Nb3WAl2B2 (space group P3m1) was studied in PBEsol+DMFT, where its largest long-lived d-shell local moment in the paramagnetic state equals 0.073 Bohr magnetons, its largest equal-time local magnetic moment of any d shell equals 1.710 Bohr magnetons and its quasiparticle mass enhancement 1/Z equals 1.052.